Q: What does PBEsol+U give for Nb2TiHfSr4O12 (I4/mmm)?
A: The DOS near E_F (about ±0.4 eV) is 0.196 states/eV per atom.

Task: estimate the TPSS result for Fe4MnB2Si (I4/mcm).
Answer: DOS near E_F (about ±0.4 eV) 0.756 states/eV per atom, spin polarization near the Fermi level -18.75 % and largest local magnetic moment (spin contribution) 2.143 μ_B

Q: What does RPBE give for AgK3 (Pm-3m)?
A: The DOS near E_F (about ±0.4 eV) is 0.504 states/eV per atom.

Q: What does DFT-LDA give for Al replacing Ni (Al_Ni) in Ni2Pt (P-3m1) (doped with 25% aluminum)?
A: The DOS near E_F (about ±0.4 eV) is 1.159 states/eV per atom, the spin polarization near the Fermi level is -37.67 %, the total magnetic moment per cell is 1.36 μ_B and the largest local magnetic moment (spin contribution) is 0.701 μ_B.

Task: estimate the DFT (PBE) result for Zr replacing Ti (Zr_Ti) (site 3 of 3) in CuTi (Amm2) (doped with 8.33% zirconium).
Answer: DOS near E_F (about ±0.4 eV) 1.000 states/eV per atom

Task: estimate the DFT (PBE) result for tetragonal Ta5Si3.
Answer: DOS near E_F (about ±0.4 eV) 0.374 states/eV per atom

Task: estimate the PBE+D3(BJ) result for Cl replacing Se (Cl_Se) (next to 3 Nb) in WNbSe4 (P-6m2) (site fraction 1/16).
Answer: DOS near E_F (about ±0.4 eV) 0.303 states/eV per atom

Q: What does DFT (PBE) give for a neutral missing N atom (v_N) (next to 6 W) in Mo2W2TaN5 (P-6m2) (cell size N_atoms = 40)?
A: The DOS near E_F (about ±0.4 eV) is 0.446 states/eV per atom.